PBE gives the (010) surface of monoclinic AgCoCu (No. 11) (5.4 Å thin film) a surface energy of 1.23 J/m².

PBE predicts that FeSi-type RuSi (P213) has a lattice constant a of 4.736 Å, a density of 8.076 g/cm³, a mean distance to the nearest neighbour of 2.392 Å and a shortest distance between two atoms of 2.392 Å. When it is measured, a = 4.703 Å (FeSi type) and the density is 8.3 g/cm³ (cubic, T^4).

r2SCAN+rVV10 predicts that the (010) surface of monoclinic CCr2NNb2 (No. 11) (4.6 Å thin film) (remark: doubtful) has a net magnetic moment of 0.38 μB per atom.

PBEsol+D3 gives the (110) surface of chalcopyrite CuInS2 (I-42d) (3.9 Å film) a calculated band gap of 1.36 eV. In experiments on bulk CuInS2 (chalcopyrite, I-42d), the band gap is 1.5 eV (298 K).

PW91 predicts that rock-salt TiN (Fm-3m) has a density of states within about 0.4 eV of the Fermi level of 0.400 states/eV per atom.

SevenNet-0+D3(BJ) (machine-learned potential) gives Ge_Si× (site 1 of 2) in tetragonal GeN8Si5 (No. 82) (28-atom supercell, elemental reference states) a formation energy of 2.43 eV.

LDA predicts that Ge_Pd× (site 1 of 2) in orthorhombic GeNiPd (No. 31) (24-atom simulation cell) has a density of states within about 0.4 eV of the Fermi level of 0.437 states/eV per atom.

PBEsol predicts that P_C in hexagonal CTi2Zr (No. 194) (x_P = 12.5%) has a density of states within about 0.4 eV of the Fermi level of 0.889 states/eV per atom.